Computed values

ordered In0.8Al0.2As0.6Sb0.4 (010) in Cm (8.7-Å-thick slab) was studied in DFT-HSE06, where its theoretical lowest direct band-gap energy E_dir equals 1.536 eV. MgSc2Ru4Al in P4/mmm was studied in DFT-HSE06, where its average DOS within approximately ±0.4 eV of the Fermi level equals 0.673 states/eV per atom. A two-dimensional (2D) nanosheet of ScSe2 in P-1 (layer count 2) was studied in DFT-r2SCAN, where its harmonic average of the effective mass of holes over crystal directions equals 1.172 m₀. Within DFT-r2SCAN, Sr4S3 (10-11) in R-3m (7.3-Å-thick slab) is found to have an average nearest-neighbour interatomic distance of 2.806 Å, a film thickness (nucleus to nucleus) of 6.568 Å and a min. internuclear distance of 2.709 Å. A neutral vanadium antisite on the Pt site (site 1 of 4) in VFe2Pt9 in P4/mmm (48-atom simulation cell, with respect to the elemental phases) was studied in DFT-r2SCAN, where its formation energy E_f equals -0.49 eV. Within WC, Mo4Rh5Zn (110) in P4/mmm (5.8-Å-thick slab) (remark: doubtful: it includes the strain energy of another functional's geometry) is found to have a surface energy γ of 3.15 J m⁻². Within SCAN0, a neutral Se vacancy in Rb5RhSeO2 in P4/mmm (36-atom cell) is found to have a theoretical largest eigenvalue gap in the neighborhood of the Fermi level of 1.916 eV, a theoretical energy separation between the highest filled and lowest empty states of 1.075 eV, a total spin moment per cell of 8 μB and a max. atomic spin moment ms of 1.507 μB. Mg2Ni3In in P6_3/mmc was studied in DFT-PBEsol, where its E_f equals -0.18 eV atom⁻¹.